Au₂TeBr₆ (R-3, #148) | MACE-MPA-0+D3(BJ) (machine-learned potential) (remark: without LO-TO splitting) | maximum zone-center phonon frequency (no LO-TO splitting): 166 cm⁻¹
Ag₄SeF₂ (I4/mmm, #139) | revPBE0 | theoretical minimum direct band gap: 3.989 eV